At the r²SCAN level, Zn₂InO₂(PO₄) in C2/c shows an average volume per atom of 11.6 Å³/atom.
According to r²SCAN, La2Mg4CoIr in Amm2 has a 5d-projected local density of states at the Fermi level per eV per lanthanum atom of 0.82, a 4f-projected local density of states at the Fermi level per eV per lanthanum atom of 0.10, a 3d-projected local density of states at the Fermi level per eV per cobalt atom of 0.54 and a 5d-projected local density of states at the Fermi level per eV per iridium atom of 0.34.
At the r²SCAN level, Zr₄Rh₃Au in Imm2 shows a nearest-neighbour Zr–Rh distance of 2.70 Å and a nearest-neighbour Zr–Au distance of 2.85 Å.
According to HSE06, Rb₃Mg₂NpS₆ in C2/m has a computed direct gap E_g^dir of 2.03 eV.
At the r²SCAN level, UBN in Cmcm shows a C_abs/V of a small sphere in water (400–700 nm) of 16 μm²/μm³ and a C_abs/V of a small sphere in water (700–1350 nm) of 5.2 μm²/μm³.
According to r²SCAN, Sr₂CrPt₄Ge₃ in P4̄m2 has a number of electrons in occupied 3d states per Cr atom of 5.0, a band center ε_3d − E_F of occupied Cr states of -1.62 eV, a number of electrons in occupied 5d states per Pt atom of 9.1, a band center ε_5d − E_F of occupied Pt states of -3.66 eV, a number of electrons in occupied 4s states per Ge atom of 1.5 and a band center ε_4s − E_F of occupied Ge states of -9.03 eV.
According to r²SCAN, TmAgSn in P6̄2m has a second-order elastic constant C11 of 132 GPa, a second-order elastic constant C12 of 47.2 GPa, a second-order elastic constant C13 of 64.2 GPa, a second-order elastic constant C33 of 134 GPa and a second-order elastic constant C44 of 54.9 GPa.
At the r²SCAN level, BaLa₂WO₇ in P2₁/c shows an avg. Bader vol. (Ba) of 22.7 Å^3, an avg. Bader vol. (La) of 17.9 Å^3, an avg. Bader vol. (W) of 8.6 Å^3 and an avg. Bader vol. (O) of 13.5 Å^3.
According to r2SCAN+rVV10, KNaHgBr₄ in P2₁/m has a formation energy from the elements of -1.27 eV atom⁻¹.
According to r²SCAN, SrY₃Ag₄ in P4/mmm has a ρ × λ (worst axis) of 13.3 ×10⁻¹⁶ Ω m².
At the r²SCAN level, Sr2NiCuN in P4/mmm shows a number of electrons in occupied 3d states per Ni atom of 8.7, a band center ε_3d − E_F of occupied Ni states of -2.26 eV, a number of electrons in occupied 3d states per Cu atom of 9.9, a band center ε_3d − E_F of occupied Cu states of -2.84 eV, a number of electrons in occupied 2p states per N atom of 4.6 and a band center ε_2p − E_F of occupied N states of -3.95 eV.
According to r²SCAN, La₈Ru₃Ir₂ in C2/m has a formation energy from the elements of -0.44 eV atom⁻¹.